DFT results

Nb2TiZnO8 (P2, No. 3) by r²SCAN+rVV10 => G 65 GPa, Young's modulus E 174 GPa
Mg7Si8O24 (C2/m, No. 12) by r2SCAN meta-GGA => average volume per atom 11.6 Å³/atom
6H-SiC (P6_3mc, No. 186), (11-20) surface plane by r2SCAN meta-GGA => VBM depth below vacuum 5.59 eV [measured: SiC (phase not stated): ionisation energy = 6.46 eV (p-type; sum of electron affinity and band gap)]
AlZnTa (Cmcm, No. 63), (100) surface plane by r2SCAN meta-GGA => WF 4.53 eV